elementary step SiI₃N(C(CH₃)(NCH₃))(CH₃)* → SiI₃* + Me-amd* on Ni/Si-terminated NiSi(010), axis setting b < a < c, Me-amd: N,N'-dimethylacetamidinate
functional: harmonic transition-state theory on rev-vdW-DF2
remark: this method missed its lab check on barriers; an adsorbate has partly split; the path may rise further; only an estimate, as no saddle converged; further bonds break past the saddle
log10 of the reverse rate constant in s⁻¹ at 300 °C, per site at unit coverages: -7.8

otherwise adsorbate-free Si(001)(2×1), band of the Si-Cl stretch of Cl bonded to Si (one mode per cell) at the reacting site before the step Cl* + H* → HCl(g) (at the two atoms of one dimer (Si-Cl and Si-H)), in-plane cell area of 2.4 nm²
functional: DFT (PBEsol)
mean bond distance of the stretching bonds: 2.084 Å

Ta(CH₂)(CH₃)₂Cl₂ + H₂ abstraction channel of the gas-phase H + Ta(CH₃)₃Cl₂ reaction
functional: PBE0-D3(BJ)//ωB97X-D3(BJ)
remark: the same calculation in ωB97M-V missed its lab check on activation energies
Δ‡H at 298 K (doublet PES, referenced to separated reactants): 16.0 kJ/mol

loss of one F atom from adsorbed RhF₆ to the Rh(111) surface, leaving RhF₅* and F*, at a hydrogen precoverage of 9.9 atoms per nm², in-plane cell area 1.01 nm²
functional: harmonic transition-state theory on r2SCAN+rVV10//rev-vdW-DF2
remark: the same calculation in rev-vdW-DF2 missed its lab check on clean surfaces' barriers; the energy of spin polarization is rev-vdW-DF2's; any barrier to entering the layer is left out; the slab's lower magnetic state isn't used; may be too fast, as any rise to the separated fragments isn't counted
base-10 logarithm of the reaction probability per incident gas molecule at 300 °C, if not blocked by the layer: 0.0